With r²SCAN, we obtain for interstitial Cd in organosilicate glass (SiCOH) with a CH3/Si ratio of 2/3 (charge state +2, ground-state site in each structural model, averaged over models) (remark: this method missed its lab check; the glass is a bond-switching model) a distance from Cd to its nearest atom of 2.25 Å.
Calculations on the gas-phase dissociative ionization e⁻ + CuCp(OH) → Cu(OH) + Cp⁺ + 2 e⁻ with r²SCAN-D4//ωB97X-D3(BJ) (remark: not checked against measurements; the double hybrid and the other functionals disagree) yield a thermochemical threshold energy at 0 K of 10.68 eV.
With r²SCAN with HSE06 band edges, we obtain for the B interstitial in InN (remark: a lower state may be missing; this method missed its lab check) a highest stable charge of 3 e and a lowest stable charge of 0.00 e.
Calculations on one F-for-Si substitution 3.2 Å deep in Mo₃Si(110) with Si termination with rev-vdW-DF2 (remark: this method missed its lab check on pure metals) yield a substitution energy (F taken from gaseous HF minus ½ H2, Si returned to solid Si) of 4.76 eV.
Calculations on the reaction RhH(PF3)4* → RhH(PF3)3* + PF3* on Rh(111) with harmonic transition-state theory on r²SCAN+rVV10//rev-vdW-DF2 (remark: the same calculation in rev-vdW-DF2 missed its lab check on barriers; an adsorbed state has a lower form, perhaps behind a barrier; no saddle was found on the path; the slab's lower magnetic state isn't used) yield a log10 of the forward rate constant in s⁻¹ (200 °C) of 13.0, a log10 of the forward rate constant in s⁻¹ (300 °C) of 13.1 and a log10 of the forward rate constant in s⁻¹ (400 °C) of 13.1.
Calculations on Rh on the Ti site in C54 TiSi₂ [Fddd, orthorhombic] with GGA-PBEsol (remark: not checked against measurements) yield a relaxation volume of -4.1 Å³, a slope of the formation energy with tensile biaxial strain in the (001) plane of 71 meV/% and a slope of the formation energy with tensile strain under uniaxial stress along [100] of 45 meV/%.
Calculations on BaRh2B2 [I4/mmm] (r2SCAN structure) with r²SCAN + SOC + Boltzmann transport with a constant mean free path (remark: not checked against measurements) yield a transverse orbital magnetoresistance Δρ/ρ (averaged over three axes, with field times mean free path at 100 T nm) of 2.3 %, a transverse orbital magnetoresistance Δρ/ρ (averaged over three axes, with field times mean free path at 1000 T nm) of 67 %, a longitudinal orbital magnetoresistance Δρ/ρ (averaged over three axes, with field times mean free path at 100 T nm) of 0.73 % and a longitudinal orbital magnetoresistance Δρ/ρ (averaged over three axes, with field times mean free path at 1000 T nm) of 12 %.
Calculations on the 24 Ga atoms in low-density amorphous InGaZnO₄ (4.75 g/cm³) (pristine structure from quench run 8) with r²SCAN (remark: not checked against measurements; a learned potential made the glass) yield a standard deviation over atoms of the initial-state Ga 1s shift of 0.22 eV, a lowest initial-state Ga 1s binding-energy shift (relative to their mean) of -0.46 eV and a highest initial-state Ga 1s binding-energy shift (relative to their mean) of 0.37 eV.
With GGA-PBEsol, we obtain for Zr₅Sn₃Si [P6₃/mcm, hexagonal] (DFT-r2SCAN optimised crystal structure) a mean Fermi velocity of 3.55 ×10⁵ m/s.
Calculations on Cu on Zr's site in ZrN [Fm-3m] (rich limits set by the pure elements or spontaneous vacancies, ignoring other compounds) with RPBE on r²SCAN geometries (remark: not checked against measurements) yield a solution energy (Zr-rich, Cu from bulk Cu) of 3.41 eV and a solution energy (N-rich, Cu from bulk Cu) of 1.44 eV.
Calculations on Gd-substituted polar orthorhombic Hf₀.₅Zr₀.₅O₂ with Gd on 12.5% of cation sites and 3.12% of the O sites vacant to compensate it ((001) epitaxial film, 0% biaxial strain, alloy modeled by one Hf₁₄Zr₁₄Gd₄O₆₂ SQS) with DFT-LDA (remark: not checked against measurements) yield a lattice constant a of 5.206 Å, a lattice constant b of 5.044 Å and a lattice constant c of 5.088 Å.
Calculations on an ordered monolayer of the amine C6H7N (R-NH2 → RNH2*, R = phenyl) on unmodified cobalt (0001) (3.17 molecules/nm², 1 per cell) with rev-vdW-DF2 (remark: this kind of calculation missed its lab check; such tilts were far too large) yield a tilt of the tails from the surface normal of 50 degrees.
Calculations on Si-N bond breaking by HF(aq) in SiCN modeled as a Si(CH₃)(NH₂)₂-NHSiH₃ cluster (microsolvated by 3 extra waters, 1 mol/L etchant, associative route) with ωB97M-V/C-PCM//B3LYP-D4 (remark: this method missed its lab check; in ωB97M-V/SMD it lies below a neighboring minimum, so is no barrier from that side) yield a Gibbs energy of the fifth transition state relative to the separated reactants (H transfer, 25 °C) of 4.3 kJ/mol.
With transition-state theory on r²SCAN+rVV10, we obtain for the reaction P=O + NH3 → P(NH2)-OH of one molecule with one P=O bond in BPSG oxide with atomic ratios B/Si = 3/14 and P/Si = 2/14 (simulation cell Si₂₈B₆P₄O₇₅) (selected typical bond: 1.45 Å, bonds from target P to O: 1.45, 1.56, 1.56 and 1.58 Å, coordination of the double-bond O: 1 P) (remark: not checked against measurements; the glass is a bond-switching model; other bonds change too; no tunnelling or back reaction) a log10 of the rate per bond in s⁻¹ (in equilibrium with the gas at 1 bar, 400 °C) of -6.1 and a log10 of the rate per bond in s⁻¹ (in equilibrium with the gas at 1 bar, 900 °C) of -1.3.
Calculations on polar orthorhombic (Pca21) Hf₀.₅Zr₀.₅O₂ with Si on 6.25% of the cation sites (biaxially strained (-2%) (111) film, single Hf₁₅Zr₁₅Si₂O₆₄ SQS, coherent polarization reversal by exchange of the polar and nonpolar spacer layers) with r²SCAN+rVV10 (remark: this method missed its lab check; the path passes a structure below both polar states; real films switch at far lower fields) yield an intrinsic coercive field from the path's steepest slope (forward) of 12.2 MV/cm and an intrinsic coercive field from the path's steepest slope (backward) of 10.2 MV/cm.
With ωB97M-V//ωB97X-D3(BJ), we obtain for Br atom loss from gas-phase AlF₂Br⁻ to give AlF₂⁻ (remark: not checked against measurements) a dissociation energy at 0 K of 3.26 eV.
Calculations on the fragmentation of gaseous W(CF₃)F₅ into WF₅ and CF₃⁻ upon electron capture with r²SCAN-D4//ωB97X-D3(BJ) (remark: not checked against measurements) yield a thermochemical threshold energy at 0 K of 0.47 eV.
With ωB97M-V//ωB97X-D3(BJ), we obtain for the gas-phase ion-pair formation e⁻ + Sn(OtBu)3 → Sn(OtBu)2⁻ + OtBu⁺ (rearranged) + e⁻ (remark: not checked against measurements) a thermochemical threshold energy at 0 K of 6.60 eV.
With PBE0-D3(BJ)//ωB97X-D3(BJ), we obtain for the gas-phase dissociation SiF4(NMe3) → SiF3(NMe3) + F (remark: not checked against measurements) a bond dissociation energy at 0 K of 6.48 eV.
Calculations on the reaction H2S(g) → S(surface) + H2(g) on S-covered RuAl(110) at a coverage of 8.0 S atoms/nm², starting from the clean surface (1.00 nm² supercell) with RPBE//r²SCAN+rVV10 (remark: r2SCAN+rVV10 missed its lab check; r2SCAN+rVV10's magnetism here may be an artefact) yield a mean reaction energy (from zero up to this coverage) of -1.41 eV.
Calculations on the reaction of adsorbed cyclo[C(CHCH₂)CH(O)CHCHCHCH] with adsorbed O to adsorbed cyclo[C(CHCH)CH(O)CHCHCHCH] and OH on Ru(10-15) with rev-vdW-DF2 yield a C-H distance in the transition state (breaking bond) of 1.40 Å, a H-O distance in the transition state (forming bond) of 1.23 Å, a magnitude of the transition state's imaginary frequency (rigid slab) of 1478 cm-1, a net Bader charge on the adsorbate in the transition state of -1.78 e and a zero-point correction to the forward barrier of -0.24 eV.
Calculations on interstitial H in rutile GeO2 [P42/mnm] (charge +1, Cs symmetry, local vibrational mode: the highest of 4, mainly a stretch of O-H) with r²SCAN (remark: rough, as the stretch pulls hard on its neighbours) yield an isotope shift of the harmonic wavenumber (D in place of the defect's H) of -894.1 cm-1, a harmonic H/D wavenumber ratio (D in place of the defect's H) of 1.373 and an isotope shift of the harmonic wavenumber (¹⁸O in place of ¹⁶O at an O 0.99 Å from the defect's H) of -10.8 cm-1.
Calculations on 4H-SiC (space group P6₃mc) in which Ga replaces 2.08% of the C atoms (1.0×10²¹ cm⁻³) (neutral dopant in a periodic supercell, hexagonal site with 4 Si neighbors, undoped r2SCAN lattice parameters, 3m site symmetry, without SOC) with LAK on r²SCAN geometries (remark: not checked against measurements; another form is close in energy, and other methods may prefer it; the valence band edge is ill-defined) yield a calculated mean energy of the second-lowest minority-spin Ga p level in the gap (above the valence band edge) of 1.18 eV, a calculated bottom of the second-lowest minority-spin Ga p level in the gap (above the valence band edge) of 1.10 eV, a calculated top of the second-lowest minority-spin Ga p level in the gap (above the valence band edge) of 1.26 eV, a filling of the second-lowest minority-spin Ga p level in the gap of 50 % and a share on Ga of the second-lowest minority-spin Ga p level in the gap of 31 %.
With rev-vdW-DF2, we obtain for the surface reaction Ti(CH₃)F₃(ads) + H(ads) → TiF₃(ads) + CH₄(ads) on γ-TiAl(110), Al-terminated (remark: this method missed its lab check; a much lower path may exist) an activation barrier from the separately adsorbed reactants of 1.38 eV.
Calculations on N in an interstitial site at the commensurate B20 CoSi(001)/TiN(111) interface with Ti termination on the TiN side (areal solute density 1/1.15 nm⁻², commensurate 6:15 surface cells, θ = 0°, ε(TiN) = 1.5%, -2.4%) with GGA-PBEsol (remark: not checked against measurements; an idealized interface, with no sites tried inside the TiN; the interface was relaxed in a higher electronic state) yield a segregation energy from an interstitial site in bulk CoSi (negative if bound) (most stable site) of -3.64 eV.
Calculations on the Ga(CH₃CH)(C₂H₅)₂ + H₂ abstraction channel of the gas-phase H + Ga(C₂H₅)₃ reaction with ωB97X-D3(BJ) yield an activation entropy at 298 K and 1 bar (from separated reactants, doublet path) of -84.7 J/(mol K) and a zero-point contribution to the activation enthalpy (from separated reactants, doublet path) of -6.2 kJ/mol.
Calculations on a-IrAl (formed by rapid cooling of the melt) with GGA-PBEsol (remark: a learned potential made the glass) yield a shortest distance from Al to the nearest Al of 2.50 Å, a shortest distance from Al to the nearest Ir of 2.35 Å and a shortest distance from Ir to the nearest Ir of 2.52 Å.
With LAK ΔSCF on r²SCAN geometries, we obtain for an O atom (bonded to 4 Zr at 2.16 to 2.46 Å; 2.8 Å from the defect's centre; 4.4 Å into the monoclinic ZrO2(010) from the electrode's outer plane) at Cl on O's site (2.1 Å into the monoclinic ZrO2(010) from the electrode's outer plane) in a stack of TiN(001)/monoclinic ZrO₂(010)/TiN(001) capacitor with excess oxygen (5.5 atoms/nm²) (remark: atoms' shifts narrowly missed their lab check; one small model of the interface) a core-level O 1s binding-energy shift (relative to the same atom without the defect) of -0.29 eV.
With HSE06 on r²SCAN geometries, we obtain for an O atom (bonded to 4 In; 2.85 Å from the defect) at an O vacancy holding one H (charge +1; as H on metal; the missing O was bonded to 3 In; nearest metals In at 1.8 Å, In at 2.1 Å, In at 3.5 Å, In at 3.6 Å and In at 3.6 Å) in amorphous ternary oxide containing indium and zinc in a mole ratio of 2 to 1 (remark: such values missed their lab check; a learned potential made the glass; includes a lasting rearrangement of the glass) a quadrupole coupling C_Q of ¹⁷O of 3.02 MHz.
Calculations on the etch step (*O)3Si(OH) + HF(g) + HF(g) → (*O)2SiF(OH) + *OH + HF(g) (HF breaking the Si-O back bond, with a second HF as the proton's relay) on amorphous SiO2 with 1.4 free OH per nm² (at the Si that starts bonded to O at 1.62, O at 1.63, O at 1.65 and O at 1.66 Å, whose 1.66 Å bond breaks, 1.45 nm² cell) with RPBE//r²SCAN+rVV10 (remark: r2SCAN+rVV10 missed its lab check on barriers; a higher saddle may lie on the way; a lower adsorbed state, with the proton already passed, may exist; one patch of a glass that a learned potential made; one site of one small amorphous model; the surface is metastable, as it has a lower form) yield an activation barrier (from the adsorbed state) of 0.80 eV.
With RPBE//r²SCAN+rVV10, we obtain for the reaction Mo(CO)6 → Mo(CO)5* + CO (neutral ligand's displacement) on hydroxylated m-HfO₂(-111), OH_t = 2.3 nm⁻² and OH_br = 2.3 nm⁻² (t = terminal, br = bridging) (1.31 nm² supercell) (remark: not checked against measurements; a more strongly bound state lies off this path; the barrier may be largely the molecule's release from another site) an activation barrier (from the adsorbed state) of 1.41 eV and an overall barrier (largest rise from any state to a later one, desorption included) of 1.90 eV.
With ωB97M-V//PBE0-D3(BJ), we obtain for the gas-phase reaction ZnBr2 + HF → ZnFBr + HBr (remark: not checked against measurements; the saddle lies below the separated products; the barrier from the reactants' complex may be much higher) an activation enthalpy at 298 K (one step, from separated reactants) of 47.2 kJ/mol, a Gibbs energy of activation at 298 K and 1 bar (one step, from separated reactants) of 81 kJ/mol, a Gibbs energy of activation at 500 K and 1 bar (one step, from separated reactants) of 105 kJ/mol and a Gibbs energy of activation at 700 K and 1 bar (one step, from separated reactants) of 128 kJ/mol.